Simulation summary

Within r2SCAN meta-GGA, FeBiO4 (I41/a) (at 3 GPa) is found to have a volume of 11.9 Å³/atom. Na2SiMoN4 (I-4) (+1.5% biaxial strain in the (001) plane) was studied in HSE06 hybrid DFT, where its volume equals 13.7 Å³/atom.